[r2SCAN] hexagonal bismuth niobium sulfide BiNbS₂ (space group P6̄m2, hexagonal), element: Bi: avg. screening shift (Bi 4f7/2) = -0.19 eV